DFT results

We ran r2SCAN on r2SCAN+rVV10 geometries on intact adsorbed SiMe2Cl2 on bare, unpassivated (110) RuAl (coverage 1.00 per nm²) (remark: at best metastable, as a reacted form is lower) and found that its work function with the adsorbate is 3.36 eV.

We ran r2SCAN on r2SCAN+rVV10 geometries on intact adsorbed AlEt3 on bare C54-TiSi2(001) (coverage 0.64 per nm²) (remark: the thin slab distorts; the surface is metastable, as it has a lower form) and found that its work function with the adsorbate is 3.61 eV.

We ran r2SCAN on r2SCAN+rVV10 geometries on intact adsorbed HfI4 on bare W(110) (coverage 0.88 per nm²) (remark: partly dissociated, with a bond stretched by over 18%) and found that its work function with the adsorbate is 3.96 eV.

We ran r2SCAN on r2SCAN+rVV10 geometries on the adsorbed product of the step WCl4* → WCl3* + Cl* (earlier: WCl5 dissociates at its bond to Cl) on uncovered (0001) face of ruthenium (coverage 0.99 per nm²) (remark: the product may have lower forms) and found that its work function with the adsorbate is 5.24 eV.

We ran r2SCAN on r2SCAN+rVV10 geometries on the adsorbed product of the step Pt(MeCp)Me3 → C9H15Pt* + H* (Pt(MeCp)Me3 dissociates at a C-H bond of the ring's methyl) on uncovered (111) face of iridium (coverage 0.98 per nm²) (remark: the product may have lower forms) and found that its work function with the adsorbate is 3.67 eV.

When intact adsorbed AlMe2(OiPr) on bare CoSi2(111), ending in a Si-Co-Si trilayer (coverage 0.91 per nm²) is calculated with r2SCAN on r2SCAN+rVV10 geometries (remark: at best metastable, as a reacted form is lower), the work function with the adsorbate is 4.67 eV.

We ran r2SCAN on r2SCAN+rVV10 geometries on reacted AlMe2(OiPr) (split into C4H10AlO (on Rh) and CH3 (on Rh)) on uncovered (111) face of rhodium (coverage 1.01 per nm²) (remark: other products may be lower) and found that its work function with the adsorbate is 4.17 eV.

We ran r2SCAN on r2SCAN+rVV10 geometries on adsorbed atomic H on uncovered (110) face of molybdenum (coverage 0.89 per nm²) and found that its work function with the adsorbate is 4.63 eV.

We ran r2SCAN on r2SCAN+rVV10 geometries on reacted PH3 (split into PH2 (on Si) and H (on Si)) on bare (010) surface of NiSi (space group Pnma, b < a and b < c) (coverage 0.89 per nm²) (remark: the thin slab distorts; the surface is metastable, as it has a lower form; other products may be lower) and found that its work function with the adsorbate is 4.36 eV.

When reacted H2O2 (split into 2 × OH (on Cu)) on bare Cu(111) (coverage 1.14 per nm²) is calculated with r2SCAN on r2SCAN+rVV10 geometries (remark: other products may be lower), the work function with the adsorbate is 4.25 eV.

When reacted SiMeCl3 (split into CH3Cl2Si (on Ni) and Cl (on Al and Ni)) on bare NiAl(110) (coverage 1.08 per nm²) is calculated with r2SCAN on r2SCAN+rVV10 geometries (remark: other products may be lower), the work function with the adsorbate is 4.60 eV.

When intact adsorbed MeSO3H on bare, unpassivated (100) TiN (coverage 0.86 per nm²) is calculated with r2SCAN on r2SCAN+rVV10 geometries (remark: at best metastable, as a reacted form is lower), the work function with the adsorbate is 2.42 eV.